DFT results

compound & space group & case & functional & calculated band gap [eV] \\
\hline
trigonal MoZr$_{5}$N$_{6}$ & P$\bar{3}$m1 & - & hybrid DFT (HSE06) & 0.00 \\
SrS3 & Aea2 & on the lattice of BaS3 & SOGGA & 0.99 \\